Simulation summary

tetragonal bismuth oxyselenide (I4/mmm, #139), +1% uniaxial deformation along [100] / HSE06 / calculated band gap 0.98 eV
triclinic HgMn3Te4 (P1, #1) / HSE06 / largest spin moment on one atom 4.482 μB